When the Cu(111) surface carrying 1.5 adsorbed chlorine atoms per nm², with no termination before adsorption (periodic surface cell, 0.66 nm² in area) is calculated with r2SCAN+rVV10 (remark: from a provisional projection), the ⟨ICOHP⟩ of intact Cu–Cu back bonds, before modification, surface Cu sites taking up 1 added Cl is -0.86 eV and the mean ICOHP of the intact Cu–Cu back bonds after modification, for surface Cu bonded to 1 added Cl is -0.79 eV.